Computed values

Q: What does scalar-relativistic LDA give for an isolated pair of neutral Ag and Ir atoms (lowest electronic state found, relative to the separate atoms) (remark: not checked against measurements)?
A: The interaction energy at a separation of 0.4 Å is 8038.5 eV, the interaction energy at a separation of 0.45 Å is 5565.2 eV, the interaction energy at a separation of 0.5 Å is 3962.6 eV, the interaction energy at a separation of 0.6 Å is 2161.0 eV, the interaction energy at a separation of 0.7 Å is 1236.2 eV and the interaction energy at a separation of 0.8 Å is 719.2 eV.

Task: estimate the scalar-relativistic r2SCAN result for an isolated neutral Ge–Lu atom pair (lowest state found, referenced to the free atoms) (remark: not checked against measurements).
Answer: interaction energy at a separation of 1.4 Å 28.36 eV, interaction energy at a separation of 1.5 Å 17.99 eV, interaction energy at a separation of 1.6 Å 11.20 eV, interaction energy at a separation of 1.8 Å 3.659 eV, interaction energy at a separation of 2 Å 0.315 eV and interaction energy at a separation of 2.2 Å -1.519 eV

Task: estimate the scalar-relativistic Hartree-Fock result for an isolated pair of neutral Na atoms (lowest electronic state found, relative to the separate atoms) (remark: not checked against measurements).
Answer: interaction energy at a separation of 0.35 Å 850.0 eV, interaction energy at a separation of 0.4 Å 600.7 eV, interaction energy at a separation of 0.45 Å 437.5 eV, interaction energy at a separation of 0.5 Å 328.5 eV, interaction energy at a separation of 0.6 Å 203.8 eV and interaction energy at a separation of 0.7 Å 143.5 eV

Task: estimate the scalar-relativistic r2SCAN result for an isolated neutral V–In atom pair (lowest state found, referenced to the free atoms) (remark: not checked against measurements).
Answer: interaction energy at a separation of 0.25 Å 11466.3 eV, interaction energy at a separation of 0.3 Å 7400.4 eV, interaction energy at a separation of 0.35 Å 4981.9 eV, interaction energy at a separation of 0.4 Å 3484.3 eV, interaction energy at a separation of 0.45 Å 2516.5 eV and interaction energy at a separation of 0.5 Å 1868.6 eV

Q: What does scalar-relativistic PBE0 give for an isolated pair of neutral K and Zr atoms (lowest electronic state found, relative to the separate atoms) (remark: not checked against measurements)?
A: The interaction energy at a separation of 0.6 Å is 802.1 eV, the interaction energy at a separation of 0.7 Å is 499.1 eV, the interaction energy at a separation of 0.8 Å is 318.3 eV, the interaction energy at a separation of 0.9 Å is 203.8 eV, the interaction energy at a separation of 1 Å is 133.3 eV and the interaction energy at a separation of 1.1 Å is 89.48 eV.

Q: What does scalar-relativistic PBE0 give for an isolated neutral O–Nb atom pair (lowest state found, referenced to the free atoms) (remark: not checked against measurements)?
A: The interaction energy at a separation of 0.45 Å is 909.2 eV, the interaction energy at a separation of 0.5 Å is 676.2 eV, the interaction energy at a separation of 0.6 Å is 384.7 eV, the interaction energy at a separation of 0.7 Å is 215.6 eV, the interaction energy at a separation of 0.8 Å is 118.7 eV and the interaction energy at a separation of 0.9 Å is 64.49 eV.

Q: What does scalar-relativistic LDA give for an isolated neutral B–Si atom pair (lowest state found, referenced to the free atoms) (remark: not checked against measurements)?
A: The interaction energy at a separation of 0.07 Å is 9130.9 eV, the interaction energy at a separation of 0.1 Å is 5432.2 eV, the interaction energy at a separation of 0.125 Å is 3817.4 eV, the interaction energy at a separation of 0.15 Å is 2818.7 eV, the interaction energy at a separation of 0.2 Å is 1712.0 eV and the interaction energy at a separation of 0.25 Å is 1141.0 eV.

Task: estimate the scalar-relativistic r2SCAN result for an isolated neutral In–Cs atom pair (lowest state found, referenced to the free atoms) (remark: not checked against measurements).
Answer: interaction energy at a separation of 0.35 Å 9704.4 eV, interaction energy at a separation of 0.4 Å 6792.5 eV, interaction energy at a separation of 0.45 Å 4904.4 eV, interaction energy at a separation of 0.5 Å 3623.0 eV, interaction energy at a separation of 0.6 Å 2034.6 eV and interaction energy at a separation of 0.7 Å 1200.8 eV

Task: estimate the scalar-relativistic Hartree-Fock result for an isolated neutral Ru–Lu atom pair (lowest state found, referenced to the free atoms) (remark: not checked against measurements).
Answer: interaction energy at a separation of 1.4 Å 29.18 eV, interaction energy at a separation of 1.5 Å 17.75 eV, interaction energy at a separation of 1.6 Å 10.80 eV, interaction energy at a separation of 1.8 Å 4.214 eV and interaction energy at a separation of 2 Å 1.672 eV

Task: estimate the scalar-relativistic MP2 result for an isolated neutral Li–Nb atom pair (lowest state found, referenced to the free atoms) (remark: not checked against measurements; less sure, as one determinant describes the pair poorly).
Answer: interaction energy at a separation of 2.2 Å -0.439 eV

Task: estimate the scalar-relativistic LDA result for an isolated neutral Zr–Ru atom pair (lowest state found, referenced to the free atoms) (remark: not checked against measurements).
Answer: interaction energy at a separation of 1.3 Å 29.85 eV, interaction energy at a separation of 1.4 Å 13.28 eV, interaction energy at a separation of 1.5 Å 3.180 eV, interaction energy at a separation of 1.6 Å -2.802 eV, interaction energy at a separation of 1.8 Å -7.895 eV and interaction energy at a separation of 2 Å -8.690 eV

Q: What does scalar-relativistic MP2 give for an isolated neutral In–I atom pair (lowest state found, referenced to the free atoms) (remark: not checked against measurements)?
A: The interaction energy at a separation of 2.4 Å is -3.140 eV.